We ran HSE06 (partly with r2SCAN force constants) + T-matrix and Boltzmann transport on substitutional iridium on the silicon site in beta-silicon nitride (charge state +1, free-carrier scattering neglected, directionally averaged) (remark: the same calculation in r2SCAN missed its lab check on dopants that give free carriers; the defect's scattering is probably a little low; this method makes the pure crystal's conductivity far too high) and found that its κ_lat(300 K) at a defect concentration of 1×10¹⁷ cm⁻³ is 202 W/m·K, its phonon heat conductivity for 1 × 10¹⁸ defects per cubic centimetre at room temperature is 188 W/m·K, its κ_L at room temperature with 1 × 10¹⁹ defects/cm³ is 132 W/m·K and its lattice thermal conductivity at room temperature for a defect concentration of 1 × 10²⁰ cm⁻³ is 52.2 W/m·K.

We ran PBEsol (partly with r2SCAN force constants) + T-matrix and Boltzmann transport on interstitial copper in monoclinic hafnium oxide (charge state +1, free-carrier scattering neglected, directionally averaged) (remark: the same calculation in r2SCAN missed its lab check on dopants that give free carriers; the defect's scattering is probably a little low; the host's anharmonic force constants fit less well than usual) and found that its κ_lat(300 K) at a defect concentration of 1×10¹⁷ cm⁻³ is 13.1 W/m·K, its phonon heat conductivity for 1 × 10¹⁸ defects per cubic centimetre at room temperature is 13.1 W/m·K, its κ_L at room temperature with 1 × 10¹⁹ defects/cm³ is 12.9 W/m·K, its lattice thermal conductivity at room temperature for a defect concentration of 1 × 10²⁰ cm⁻³ is 11.4 W/m·K and its lattice part of the thermal conductivity at room temperature with 1 × 10²¹ defects per cm³ is 6.89 W/m·K.